Simulation summary

r2SCAN gives Au8Zn2Si (gold zinc silicide) (Cm, #8) an energy of formation of -0.07 eV per atom.
r2SCAN gives intermetallic Ni3Rh2Pt3 (Immm, #71) an energy of formation of -0.08 eV per atom.
r2SCAN predicts that AlFO4Sr3 (I4/mcm, #140) has an energy of formation of -3.35 eV per atom.
r²SCAN+rVV10 predicts that 3R-NbS2 (R3m) has an energy of formation of -1.22 eV per atom. Experimentally, NbS2 (phase not stated) has a formation enthalpy of -356 kJ/mol (298.15 K).
r²SCAN+rVV10 predicts that C9H24Cl2N2O (P-1, #2) has an energy of formation of -0.34 eV per atom.
r2SCAN predicts that LiMg2ScSe4 (lithium magnesium scandium selenide) (P2/m, #10) has an energy of formation of -1.61 eV per atom.
r2SCAN gives F9K5O4U2 (C2/c, #15) an energy of formation of -3.34 eV per atom.
r²SCAN+rVV10 gives Br3IIn4 (Cmmm, #65) an energy of formation of -0.61 eV per atom.
r²SCAN+rVV10 gives CsKNpCl6 (P-31c) an energy of formation of -2.29 eV per atom.
r2SCAN gives La5Sn3N (lanthanum tin nitride) (C2/m, #12) an energy of formation of -1.06 eV per atom.
r²SCAN+rVV10 gives Rb2Si2S5 (C2/c) an energy of formation of -1.18 eV per atom.
r2SCAN predicts that Rb3Tb2YO6 (rubidium terbium yttrium oxide) (C2/m, #12) has an energy of formation of -2.95 eV per atom.
r2SCAN gives Ba2Pd4AuSn3 (P-4m2) an energy of formation of -0.69 eV per atom.
r2SCAN predicts that WFe5Si4 (tungsten iron silicide) (P4/mmm, #123) has an energy of formation of -0.18 eV per atom.
r2SCAN predicts that intermetallic Mn6NiRh (P4/mmm, #123) has an energy of formation of -0.22 eV per atom.
r²SCAN+rVV10 predicts that CsCdPuTe3 (cesium cadmium plutonium telluride) (Cmcm, #63) has an energy of formation of -1.19 eV per atom.
r2SCAN gives GePt2Sc2Si3 (Cm, #8) an energy of formation of -0.83 eV per atom.
r2SCAN gives Mn2Ni3Zn (P4/mmm) an energy of formation of -0.27 eV per atom.
r²SCAN+rVV10 predicts that Ba3CeInS6 (barium cerium indium sulfide) (R-3c, #167) has an energy of formation of -2.13 eV per atom.
r²SCAN+rVV10 predicts that C15H17IO3 (P-1) has an energy of formation of -0.14 eV per atom.
r2SCAN gives intermetallic Sr2Cu3AgGa4 (P-4m2, #115) an energy of formation of -0.30 eV per atom.
r2SCAN gives intermetallic Ca8Al (I4/mmm, #139) an energy of formation of -0.01 eV per atom.
r²SCAN+rVV10 predicts that Tl2InNpI6 (thallium indium neptunium iodide) (R3, #146) has an energy of formation of -0.90 eV per atom.
r²SCAN+rVV10 predicts that Tl3CmS3 (P21/m, #11) has an energy of formation of -1.11 eV per atom.
r²SCAN+rVV10 gives Ba6Br3HPd2 (C2/m, #12) an energy of formation of -1.21 eV per atom.
r2SCAN predicts that intermetallic La2Ni5Ir5 (Pmmm, #47) has an energy of formation of -0.43 eV per atom.
r2SCAN predicts that LaPd2P2 (P4/nmm) has an energy of formation of -1.07 eV per atom.
r2SCAN predicts that FeAsSe (Pmn21) has an energy of formation of -0.23 eV per atom.
r²SCAN+U predicts that Fr3Ni2F7 (francium nickel fluoride) (I4/mmm, #139) has an energy of formation of -2.58 eV per atom.
r2SCAN gives LiSrSnN (lithium strontium tin nitride) (I4mm, #107) an energy of formation of -0.60 eV per atom.
r2SCAN predicts that Li6Sr3Nb2O11 (Pmma) has an energy of formation of -2.75 eV per atom.
r2SCAN predicts that PdPt3Sb8 (R-3) has an energy of formation of -0.48 eV per atom.